Compound; Symmetry; Functional; Energy of formation [eV/atom]
tetragonal BaAu2S2; I4_1/amd, no. 141; r2SCANh; -1.14
triclinic Ag2CdSiTe2Se2; P1, no. 1; r2SCAN+rVV10; -0.29
orthorhombic CaNiIn2; Cmcm, no. 63; r2SCAN+rVV10; -0.45
tetragonal La2CoO4; I4/mmm, no. 139; r²SCAN; -2.94
orthorhombic Mg2In6Sn; Fmmm, no. 69; r2SCAN+rVV10; -0.03
orthorhombic In12V3TcO28; Imm2, no. 44; r²SCAN; -1.94
orthorhombic ZrIrSi; Pnma, no. 62; r²SCAN; -1.20
tetragonal Ba3VO5; I4/mcm, no. 140; r2SCAN+U+rVV10; -2.95